monoclinic SnVSe4 [Pc] was studied in LDA, where its D(E) averaged from about 0.4 eV below to about 0.4 eV above EF equals 0.466 states/eV per atom, its spin polarisation near the Fermi level equals 57.52 % and its maximum site-projected spin moment equals 1.255 μ_B. Within LDA, wurtzite InAs [P6_3mc] is found to have a bulk modulus K of 60 GPa. Measurements on InAs (zincblende, F-43m) find a bulk modulus of 60 GPa. rhombohedral InS [R3m] (on the lattice of InSe) was studied in PBE+D3(BJ), where its bulk modulus K equals 11 GPa. trigonal LiSrLaZr3O9 [P3m1] was studied in PBEsol (remark: doubtful: it includes the strain energy of another functional's geometry), where its E_f equals -3.3 eV/atom. Within PBE, Y4CrCo2Ga16 [P4/mmm] is found to have a maximum site-projected spin moment of 1.500 μ_B. orthorhombic TaW [Cmmm] (+3% uniaxial strain along [100]) was studied in PBEsol, where its unit-cell edge length a equals 3.302 Å, its cell length b equals 4.531 Å, its c lattice constant equals 4.464 Å, its volumetric mass density equals 18.14 g/cm^3, its average nearest-neighbor distance equals 2.776 Å and its min. W–1NN distance equals 2.776 Å. Within PBE+rVV10L, LaCu3Sn2 [P6/mmm] is found to have a D(E) averaged from about 0.2 eV below to about 0.2 eV above EF of 0.509 states/eV per atom. hexagonal NbB2 [P6/mmm] (at 16 GPa) was studied in r2SCAN, where its D(E) averaged from about 0.2 eV below to about 0.2 eV above EF equals 0.306 states/eV per atom and its average Fermi velocity equals 8.980 10⁵ m/s.